First-principles data

When As substituting for Te (next to 6 Sn) in Sn4Ge2S3Te3 (Pm) (1 in 6) is calculated with DFT-LDA (remark: doubtful: it includes the strain energy of another functional's geometry), the substitutional energy is 0.13 eV.
When the point defect Cu_Mg in Mg2AuAg (P4/mmm) (1/16 substitution) is calculated with r²SCAN-L (remark: doubtful: it includes the strain energy of another functional's geometry), the substitutional energy is 0.83 eV.
We ran hybrid DFT (HSE06) on the point defect Zr_Sb (6-fold site) in Sb4Te3 (R-3m) (1/16 substitution) (remark: doubtful: it includes the strain energy of another functional's geometry) and found that its substitutional energy is -1.81 eV.
We ran DFT (PBEsol) on Ru substituting for Cd in ilmenite CdSnO3 (R-3) (1 in 8) and found that its substitutional energy is 2.94 eV.
When Mn substituting for Ti in L12 TiPd3 (Pm-3m) (1 in 8) is calculated with DFT (PBEsol), the substitutional energy is 1.37 eV.
We ran PET-MAD-S 1.6+D3(BJ) (machine-learned potential) on the point defect Ge_Al (site 1 of 2) in Ga3Al2BAs6 (P1) (1/4 substitution) and found that its substitutional energy is 1.27 eV.
We ran DFT-LDA on the point defect Sn_Mg in MgTi3C (Pm-3m) (1/8 substitution) (remark: doubtful: it includes the strain energy of another functional's geometry) and found that its substitutional energy is -2.03 eV.
We ran DFT (PBEsol) on the point defect Y_La in LaPdZn (P31m) (1/9 substitution) and found that its substitutional energy is -0.16 eV.
We ran DFT (PBEsol) on the point defect Pt_Fe in Mn3FeB4 (Pm) (1/4 substitution) and found that its substitutional energy is 1.61 eV.
We ran WC on Ca substituting for Ba in Ba2Au3AgGa4 (C222) (1 in 6) (remark: doubtful: it includes the strain energy of another functional's geometry) and found that its substitutional energy is 0.27 eV.
When the point defect Ni_Ir (site 2 of 2) in V3MnIr4 (Cmmm) (1/16 substitution) is calculated with DFT (PBEsol), the substitutional energy is 0.55 eV.
When the point defect Ag_Zn (9-fold site) in Ba2Zn2Al (C2/m) (1/12 substitution) is calculated with hybrid DFT (HSE06) (remark: doubtful: it relaxed to a cell whose proportions differ from the given one's by over 8%), the substitutional energy is -0.14 eV.
We ran PET-OMat-S (machine-learned potential) on Hg substituting for Au in AuZnGe (F-43m) (1 in 8) and found that its substitutional energy is 1.12 eV.
When the point defect Na_Mg (site 2 of 2) in MgBiO3 (R3) (1/8 substitution) is calculated with SCAN (remark: doubtful: it includes the strain energy of another functional's geometry), the substitutional energy is 3.49 eV.
We ran PET-OMAD-S (machine-learned potential) on Ti substituting for Nb in NbPd3Zn2 (P4/mmm) (1 in 4) and found that its substitutional energy is -0.45 eV.
We ran TM on the point defect Ag_Mn in SrCaMnSe3 (Cmcm) (1/6 substitution) (remark: not the ground state; doubtful: it includes the strain energy of another functional's geometry) and found that its substitutional energy is 0.82 eV.
When Sn substituting for Cd in Cu2CdGeTe4 (I-42m) (1 in 5) is calculated with DFT-LDA (remark: doubtful: it includes the strain energy of another functional's geometry), the substitutional energy is 0.74 eV.
We ran hybrid DFT (HSE06) on the point defect Pd_Bi (site 2 of 2) in rhombohedral barium bismuthate (1/8 substitution) and found that its substitutional energy is 1.98 eV.
When the point defect Bi_Mg in Mg2AgInS4 (I-42m) (1/10 substitution) is calculated with PET-OMat-S (machine-learned potential), the substitutional energy is 3.25 eV.
When Hf substituting for Zr in ZrTa2NbN4 (P4mm) (1 in 4) is calculated with hybrid DFT (HSE06), the substitutional energy is 0.10 eV.
When the point defect Ag_Au in LaAuBi2 (P4/nmm) (1/8 substitution) is calculated with PET-OMat-S (machine-learned potential), the substitutional energy is 0.24 eV.
We ran DFT (PBEsol) on the point defect Cd_Ag (site 4 of 5) in Ag5Al3 (R3m) (1/20 substitution) (remark: doubtful) and found that its substitutional energy is 0.02 eV.
We ran DFT (r2SCAN) on Ge substituting for Si (10-fold site) in Co2AuSi4 (R-3m) (1 in 16) and found that its substitutional energy is 0.81 eV.
When Si substituting for P (3-fold site) in CsCdInP2 (C2/m) (1 in 12) is calculated with DFT (PBEsol), the substitutional energy is 1.72 eV.
We ran AM05 on the point defect Ge_Ga in beta-silver gallium oxide (1/8 substitution) (remark: doubtful: it includes the strain energy of another functional's geometry) and found that its substitutional energy is 0.77 eV.
We ran DFT (PBEsol) on the point defect Bi_Se (site 2 of 3) in Ba2Se3S (P1) (1/18 substitution) (remark: doubtful: the cells may differ in a second way, such as a distortion that only some of them made, so their differences needn't come from the stated change) and found that its substitutional energy is 1.29 eV.
When the point defect Ge_Zn (site 2 of 3) in Zn3Mo2O9 (P21/m) (1/6 substitution) is calculated with DFT (PBEsol), the substitutional energy is 1.43 eV.
We ran PET-OMat-S (machine-learned potential) on Pb substituting for In in Hf2Au2In (P42/mnm) (1 in 8) and found that its substitutional energy is 0.77 eV.
When the point defect Co_Pd in LaPdCuSn2 (Cmme) (1/6 substitution) is calculated with hybrid DFT (HSE06), the substitutional energy is 1.93 eV.
When the point defect Ga_Si in magnesium silicide (Pnma) (1/16 substitution) is calculated with MACE-MPA-0 (machine-learned potential), the substitutional energy is -0.12 eV.
We ran DFT (r2SCAN) on the point defect S_Cl (1-fold site) in diaboleite (H4Pb2CuO4Cl2) (1/4 substitution) and found that its substitutional energy is 2.46 eV.
We ran hybrid DFT (HSE06) on the point defect Al_Hg in Hg2As3Br (C2/c) (1/12 substitution) (remark: doubtful: it includes the strain energy of another functional's geometry) and found that its substitutional energy is -0.34 eV.